Simulation summary

HSE06 gives the (100) surface of YHfSb in P4/nmm (8.5 Å film) a work function of 3.72 eV.
HSE06 predicts that a (110) surface slab of Al₃Zr₂ (thickness ≈ 9 Å, indexed as {210} in the underlying cubic cell) has a work function of 3.64 eV.
r²SCAN predicts that the (10-10) facet of Co₂Nb in P6₃/mmc, No. 194 (t_film = 8.2 Å) (remark: doubtful) has a work function of 4.11 eV.
r²SCAN+D3(BJ)-ATM+SOC predicts that the (10-11) facet of GaMg₃ in R-3m, No. 166 (t_film = 10.4 Å) (remark: doubtful: the cells may differ in a second way, such as a distortion that only some of them made, so their differences needn't come from the stated change) has a work function of 3.74 eV.
GAM gives a (010) surface slab of Ag₂Ba₄N (approximately 12 Å thick, indexed in the unit cell of the ordered structure) a work function of 2.31 eV.
optB88-vdW gives the (010) facet of V₅Si in Cmmm, No. 65 (t_film = 12.2 Å) a work function of 4.66 eV.
PBEsol gives a (001) film of Co3PtNi2 (about 10 Å thick, with Fe for the outermost Co) a work function of 4.75 eV.
r²SCAN gives a (100) surface slab of PdZr₂H₂ (thickness ~8 Å, O replacing the outermost H atoms) a work function of 3.65 eV.
r²SCAN+SOC predicts that the (10-10) facet of AlPt₅ in P-62m, No. 189 (t_film = 12.4 Å) has a work function of 5.28 eV.
vdW-DF2 predicts that the (10-10) surface of Y2RhGa3 in P63/mmc (9.4 Å film) has a work function of 3.44 eV.
r²SCAN gives the (10-10) facet of IrZrAs in P-62m, No. 189 (t_film = 17.0 Å) a work function of 3.64 eV.
LDA gives a (11-20) surface slab of Y₂AsSb (film thickness ~8 Å, plane indexed on the ordered lattice, La replacing the outermost Y atoms) (remark: doubtful) a work function of 3.20 eV.
WC gives the (100) facet of Zn₈Ta in I4/mmm, No. 139 (t_film = 8.2 Å) a work function of 3.84 eV.
BEEF-vdW predicts that the (010) facet of Ag₃Pt in C2/m, No. 12 (t_film = 8.5 Å) has a work function of 4.67 eV.
r²SCAN gives the (110) facet of AlRh₂Ta in P4/mmm, No. 123 (t_film = 10.2 Å) a work function of 4.68 eV.
PBEsol gives the (100) facet of Ta₂ZrN in P4/nmm, No. 129 (t_film = 8.2 Å) a work function of 3.59 eV.
HSE06 predicts that a (10-10) surface slab of Sn₂Ca (thickness ~12 Å, Ga replacing the outermost Sn atoms) (remark: doubtful: this k-mesh is coarse for a metal) has a work function of 3.94 eV.
r²SCAN+SOC gives the (110) facet of PdRhSc₂ in P4/mmm, No. 123 (t_film = 6.8 Å) a work function of 3.86 eV.
r²SCAN predicts that a (100) film of SrAu2Al2 (about 9 Å thick (on the ordered crystal's own axes)) has a work function of 3.78 eV.
r²SCAN gives the (100) facet of AlAgMg₆ in I4/mmm, No. 139 (t_film = 8.9 Å) a work function of 3.77 eV.
PBEsol gives the (0001) facet of Zn₂Pt₃Ti₂ in R-3m, No. 166 (t_film = 6.6 Å) a work function of 4.53 eV.
PBEsol gives the (11-20) facet of Cu₅Ag₂ in R-3m, No. 166 (t_film = 6.7 Å) a work function of 4.42 eV.
PBEsol predicts that a (110) surface slab of PdPtFe₃Mn (film thickness ~8 Å, plane indexed on the ordered lattice, Ti replacing the outermost Mn atoms) (remark: doubtful) has a work function of 4.89 eV.
HISS gives a (001) surface slab of ZrSc₂N₃ (approx. thickness: 10 Å, orientation: {110} (parent cubic basis), substitution: In for outermost Sc) a work function of 4.67 eV.
PBEsol gives the (010) surface of Sr2ZnAl3 in Cm (7.0 Å film) a work function of 3.12 eV.
HSE06 gives the (001) facet of ZrMnSrN₃ in P2₁/m, No. 11 (t_film = 14.6 Å) (remark: doubtful) a work function of 2.69 eV.
rev-vdW-DF2 gives the (100) facet of NiCo in Pnma, No. 62 (t_film = 8.5 Å) a work function of 5.12 eV.
LDA gives the (110) facet of Heusler AlCo₂Ta (t_film = 8.3 Å) a work function of 4.88 eV.
rev-vdW-DF2 gives the (100) facet of PdFeP in P4/nmm, No. 129 (t_film = 10.8 Å) (remark: doubtful) a work function of 5.15 eV.
HSEsol predicts that the (100) surface of Mg3Ag3Zn2 in Immm (6.7 Å film) has a work function of 3.42 eV.
r²SCAN predicts that a (10-10) surface slab of AuPdSb₂ (thickness ~15 Å, Bi replacing the outermost Sb atoms) has a work function of 4.14 eV.
rMS-RPBEl predicts that the (11-20) facet of PdTiGe in P-6m2, No. 187 (t_film = 8.5 Å) has a work function of 4.19 eV.